Simulation summary

NaLi2Zr3Rh3Sn3 (space group Imm2) (external pressure of 3 GPa) was studied in r2SCAN+rVV10+SOC, where its mean atomic volume equals 16.6 Å3/atom.